crystal, space group, case, method, remark, result, experimental value
Mg2NiO3, Immm, -, rigid-ion Morse (force field), -, bulk modulus 176 GPa, -
tetragonal Ru₂V₂Ti₂ZrHf, No. 115, -, HSE06, -, density of states within about 0.4 eV of the Fermi level 0.406 states/eV per atom; largest spin moment on one atom 2.536 μB, -
RuAs4, C2221, -, LDA, -, lowest optical phonon at the zone centre (negative if imaginary) 96.92 cm⁻¹, -
TaFeTe2, P3m1, spins 120° spiral, r2SCAN+D3(BJ), -, density of states within about 0.4 eV of the Fermi level 0.374 states/eV per atom; largest spin moment on one atom 1.599 μB, -
rhombohedral FeBiO₃, No. 161, shear strain of +3.6% between the [0001] and [112̄0] directions, r2SCAN+rVV10, -, net moment 0.00 μB/atom, "FeBiO3 (perovskite): saturation moment per atom 0.01 μB (in a saturating field, 5 K, weak ferromagnetism of canted antiferromagnet, epitaxial film, SQUID magnetometry)"
AlB2-type MnB₂, No. 191, shear strain of +3.38% between the [11̄00] and [0001] directions, GGA-PBEsol, -, density of states within about 0.4 eV of the Fermi level 0.273 states/eV per atom; energy relative to the unstrained cell 4.071 meV/atom; shear stress 5.209 GPa, -
orthorhombic Ga₆AsP₅, No. 21, -, HSE06, -, calculated smallest direct gap 2.209 eV, -
hexagonal KIBr₂, No. 194, -, M08-HX, -, calculated smallest direct gap 5.479 eV, -
hexagonal Co₃N, -, -1.5% (112̄0) biaxial strain, HSE06, -, density of states within about 0.2 eV of the Fermi level 0.097 states/eV per atom; spin polarisation near the Fermi level 28.71 %; largest spin moment on one atom 1.464 μB, -
Cr3FeS4, I-42m, -, HSE06, -, density of states within about 0.2 eV of the Fermi level 0.390 states/eV per atom; spin polarisation near the Fermi level 100 %; largest spin moment on one atom 3.442 μB, -
tetragonal PdZrSc₂, No. 123, +0.5% (001) biaxial strain, r²SCAN, -, "mean Fermi velocity 3.110 10⁵ m/s; energy relative to the unstrained cell 0.436 meV/atom; mean in-plane stress, positive in tension 0.649 GPa", -
orthorhombic Mg₄SSe₃, No. 25, -, r²SCAN, -, density 3.000 g/cm³; mean distance to the nearest neighbour 2.517 Å; lattice constant a 4.154 Å; lattice constant b 8.319 Å; lattice constant c 5.866 Å; mean distance from the Mg site to its 4 nearest neighbours 2.545 Å, -
CdB2O4, I4/m, "-3.6% uniaxial strain along [001], other dimensions held", DD-RSH-CAM, -, calculated smallest direct gap 7.023 eV, -
hexagonal Xe, No. 194, at a pressure of 4.5 GPa, PET-OMat-S+D3(BJ) (machine-learned potential), -, lowest optical phonon at the zone centre (negative if imaginary) 43.16 cm⁻¹, -
orthorhombic FeV, No. 74, -, r²SCAN, doubtful, energy of formation -0.03 eV/atom, -
tetragonal AlAgGeS₄, No. 82, "+2% [001] uniaxial strain, lateral dimensions fixed", r²SCAN, -, onset of strong absorption (10 per μm) 3.067 eV; reflectance at 589 nm 19.18 %; refractive index at 589 nm 2.559; extinction coefficient at 589 nm 0.000; refractive index at 193 nm 2.294; extinction coefficient at 193 nm 1.440, -